Calculations on Mn₃Pt₂ in P4/mmm, tetragonal (uniaxially strained by -2% along [100]) with PBEsol (remark: not the ground state; doubtful) yield a N(E) within ~0.2 eV of E_F of 0.912 states/eV per atom, a spin polarization around the Fermi energy of 15.27 %, a largest single-site spin moment (m_max) of 3.676 μB, an energy relative to the unstrained structure of 3.465 meV atom⁻¹ and a uniaxial stress (tension positive) of -2.932 GPa.